Computed values

[SevenNet-0 (machine-learned potential)] TlGa3Al2As6 (P3m1): formation enthalpy = -0.30 eV per atom
[DFT-HSE06] WMoIrCo (Pmmm): V/N = 13.7 A^3/atom
[DFT-PBEsol] Y2Pt3PdGa2 (P3m1): softest optical mode frequency at q = 0 (negative if unstable) = 63.33 cm-1, basal-plane ρe-ph at room temperature = 17.65 μΩ-cm, phonon resistivity ρph parallel to c at room temperature = 32.78 μΩ-cm, electron-phonon coupling constant λ = 0.379, electron mean free path at room temperature = 7.239 nm
[PET-MAD-S 1.6 (machine-learned potential)] CaZnSi (C2/m) (remark: without LO-TO splitting): maximum zone-center phonon frequency (no LO-TO splitting) = 347 cm-1
[MACE-MPA-0 (machine-learned potential)] Cu5In (P-62m): V/N = 13.6 A^3/atom
[N12] Ag4SiGeTe6 (Cm): calculated band-gap energy = 0.00 eV
[evGW0@r²SCAN] Sr2BiSbO6 (R-3), under 8 GPa: calculated band-gap energy = 3.80 eV
[DFT-PBEsol] Al5PAsSb3 (R3m): softest optical mode frequency at q = 0 (negative if unstable) = 39.42 cm-1
[DFT (LDA)] TiRhAg2 (I4/mmm), under 1.5 GPa: V/N = 14.7 A^3/atom
[DFT-r2SCAN] Hf6Mo3TlIn2 (Cmmm): V/N = 20.0 A^3/atom
[vdW-DF-cx] Y2LaNi (P4mm): formation enthalpy = -0.07 eV per atom
[DFT-HSE06] ZrAu2Al (Fm-3m): V/N = 18.0 A^3/atom